{"formula": "Nb on Mo's site beside N on S's site in free-standing monolayer 2H-MoS2", "xc": "HSE06 hybrid DFT", "remark": "a charge is only barely stable", "ground-state charge for electron chemical potential at midgap [e]": -1, "upper end of the range of stable charges [e]": 0.00, "most negative thermodynamically stable charge [e]": -2}